Calculated properties

crystal, symmetry, theory, net spin moment [μB per atom]
Na₃Sr₂NpO₆, #12, r2SCAN, 0.17